First-principles data

Formula & Case & Method & Remark & Common logarithm of the reaction probability per surface collision from the gas phase at 300 °C, layer blocking not included \\
\hline
the reaction RhCl(PF3)2* → RhCl(PF3)* + PF3* on Rh(111) precovered with 2.5 Cl per nm² & 1.57 nm² cell & harmonic transition-state theory on r²SCAN+rVV10//rev-vdW-DF2 & the same calculation in rev-vdW-DF2 missed its lab check on clean surfaces' barriers; no saddle, as the path falls straight to the products; the slab's lower magnetic state isn't used; may be too fast, as any rise to the separated fragments isn't counted & 0.0 \\
reaction NbH3Cp2* → NbH2Cp2* + H* on Si-terminated NbSi2(10-12) precovered with 4.9 I per nm² & A = 2.05 nm² & harmonic transition-state theory on rev-vdW-DF2 & this method missed its lab check on clean surfaces' barriers; the barrier may be far too high, as the path may not begin at the reactant's lowest pose; the layer rearranges into a higher form than its reference, and a lower one may exist; may be too fast, as any rise to the separated fragments isn't counted & -12.5 \\